With CHGNet 0.3.0 (machine-learned potential), we obtain for an atomically thin sheet of CuBr a mean in-plane stiffness (2D Young's modulus) of 24.62 N/m. With PET-OMAD-S (machine-learned potential), we obtain for an atomically thin sheet of MoSe2 a mean in-plane stiffness (2D Young's modulus) of 102.7 N/m.